Calculated properties

r2SCAN meta-GGA predicts that Tl5Pd3Sm (Amm2) (remark: 4f moments left out) has a net magnetic moment of 0.00 μB per atom.
r2SCAN meta-GGA gives Ru4LaB4 (P42/n) a net magnetic moment of 0.00 μB per atom.
DFT (PBE) predicts that SrSiB2O6 (Cc) has a net magnetic moment of 0.00 μB per atom.
r2SCAN meta-GGA gives EuSrAs2 (P63/mmc) a net magnetic moment of 0.00 μB per atom.
Experiment gives Fe4LuB (P6/mmm) a saturation moment per atom of 0.87 μB (CeCo4B type, 4.2 K). r2SCAN meta-GGA predicts that Fe4LuB (P6/mmm) has a net magnetic moment of 1.40 μB per atom.
r2SCAN meta-GGA gives CsAgCd3S4 (R3m) a net magnetic moment of 0.00 μB per atom.
r2SCAN meta-GGA gives LaSr2NaTe4 (P2/m) a net magnetic moment of 0.00 μB per atom.
r2SCAN+U+rVV10 gives CoSb2O6 (P42/mnm) a net magnetic moment of 0.00 μB per atom.
DFT (PBE) predicts that CoPS (P213) has a net magnetic moment of 0.00 μB per atom.
r2SCAN+U gives V4Cr3Li3O10 (C2/m) a net magnetic moment of 0.15 μB per atom.
r2SCAN meta-GGA gives Au3IrLu4 (Im-3m) a net magnetic moment of 0.00 μB per atom.
r2SCAN meta-GGA predicts that BeNaH3 (P21) has a net magnetic moment of 0.00 μB per atom.
DFT (PBE) predicts that Ta2CaO6 (P-31m) has a net magnetic moment of 0.00 μB per atom.
r2SCAN meta-GGA predicts that MnCoN2 (P-4m2) has a net magnetic moment of 0.01 μB per atom.
r2SCAN+U predicts that CrBa4F10 (I4) (remark: the magnetic order is undecided) has a net magnetic moment of 0.27 μB per atom.
r2SCAN+rVV10 predicts that MgBaSiS4 (Ama2) has a net magnetic moment of 0.00 μB per atom.
DFT (PBE) predicts that K4As2O7 (P1) has a net magnetic moment of 0.00 μB per atom.
DFT (PBE) predicts that In2Pt3PdDy2 (P-4m2) (remark: 4f moments left out) has a net magnetic moment of 0.00 μB per atom.
r2SCAN meta-GGA predicts that CoMn2Li5P2H6 (C2/m) has a net magnetic moment of 0.00 μB per atom.
r2SCAN meta-GGA gives BaCo4Se4 (I4/m) a net magnetic moment of 0.00 μB per atom.
r2SCAN+rVV10 predicts that Bi4Te3 (P-3m1) has a net magnetic moment of 0.00 μB per atom.
r2SCAN+rVV10 predicts that PdRb2I5 (P4/mmm) has a net magnetic moment of 0.00 μB per atom.
r2SCAN meta-GGA gives AgTlF6 (P21/c) a net magnetic moment of 0.00 μB per atom.
r2SCAN meta-GGA gives TiSi2O6 (C2/c) a net magnetic moment of 0.00 μB per atom.
HSE06 hybrid DFT gives ordered Cs1.5Na0.5WO4 (P-3m1) a net magnetic moment of 0.00 μB per atom.
r2SCAN meta-GGA gives Mn5NiLa2O12 (Immm) a net magnetic moment of 0.85 μB per atom.
r2SCAN meta-GGA predicts that PbLa8C (P-31m) has a net magnetic moment of 0.00 μB per atom.
r2SCAN+rVV10 gives NbTa8S (P4/nmm) a net magnetic moment of 0.00 μB per atom.
HSE06 hybrid DFT predicts that beta-Mg2P2O7 (C2/m) has a net magnetic moment of 0.00 μB per atom.
HSEsol gives K3P7 (R3m) a net magnetic moment of 0.00 μB per atom.
HSE06 hybrid DFT gives Ruddlesden-Popper Hf2Sr3O7 (Cmc21) a net magnetic moment of 0.00 μB per atom.
r2SCAN meta-GGA gives BaNa2SiO4 (P-1) a net magnetic moment of 0.00 μB per atom.